| crystal | symmetry | theory | remark | result |
|---|---|---|---|---|
| orthorhombic Zn3Mg2S4Se | Imm2 | MS1 | doubtful | reciprocal of the direction-averaged inverse hole effective mass 0.573 m0 |
| monoclinic GaRbBr3 | C2/m | r²SCAN | - | volume 37.1 Å^3/atom |
| trigonal AlB2P3 | P3m1 | r2SCAN+rVV10 | - | volume 14.4 Å^3/atom |
| trigonal Au2CaBaP2 | P-3m1 | BLYP | doubtful: it includes the strain energy of another functional's geometry | formation energy per atom -0.93 eV per atom |
| cubic InRuBa2O6 | Fm-3m | r²SCAN | not the ground state | a 8.216 Å; density ρ 7.025 g cm⁻³; average nearest-neighbour interatomic distance 2.168 Å |
| hexagonal SrSe | P6_3/mmc | PET-OMAD-S (machine-learned potential) | without LO-TO splitting | highest-frequency Γ mode without LO–TO splitting 180 cm⁻¹ |
| tetragonal AlCs2H5 | P4/mmm | HSE | without LO-TO splitting | highest-frequency Γ mode without LO–TO splitting 1511 cm⁻¹ |
| W2VMo | Fm-3m | r²SCAN | - | volume 15.1 Å^3/atom |
| trigonal ZnCd2MgSe4 | P3m1 | GGA-PBEsol | - | volume 26.2 Å^3/atom |
| Au3Si | Cmmm | BEEF-vdW | doubtful: it relaxed to a cell whose proportions differ from the given one's by over 8% | volume 18.0 Å^3/atom |
| orthorhombic ScInO3 | Imma | r²SCAN | - | formation energy per atom -2.71 eV per atom |
| rhombohedral InLiO2 | R-3m | HSE | - | volume 10.9 Å^3/atom |